With r2SCAN, we obtain for the Th₂MnN₄(001) surface (I4/mmm) an ionisation energy of 3.08 eV.